Simulation summary

Compound; Case; Theory; Remark; log10 of the thermal desorption rate constant k_des in s⁻¹ at 200 °C; log10 of the thermal desorption rate constant k_des in s⁻¹ at 300 °C; log10 of the thermal desorption rate constant k_des in s⁻¹ at 400 °C
c-C(CH₂CH₃)(SiI₃)CHCHCHCH on NiSi(111) with mixed Ni/Si termination; -; detailed balance with unit sticking on r2SCAN+rVV10//rev-vdW-DF2; the same calculation in rev-vdW-DF2 missed its lab check on binding energies; -1.5; 2.4; 5.2
Al(hfac)I2 adsorbed on Al-terminated θ-CuAl2(001); hfac: hexafluoroacetylacetonate; detailed balance with unit sticking on r2SCAN+rVV10//rev-vdW-DF2; "the same calculation in rev-vdW-DF2 missed its lab check on binding energies; an adsorbate has partly split; some starts fell apart, so it may be short-lived"; -13.6; -7.9; -3.9
adsorbed SiBr₂ on Si-terminated C54-TiSi₂(111); -; detailed balance with unit sticking on RPBE//rev-vdW-DF2; "the same calculation in rev-vdW-DF2 missed its lab check on binding energies; some starts fell apart, so it may be short-lived"; 4.5; 6.6; 8.1
AlCl adsorbate on Mo(111); -; detailed balance with unit sticking on rev-vdW-DF2; "this method missed its lab check on binding energies; some starts fell apart, so it may be short-lived"; -20.7; -14.3; -9.9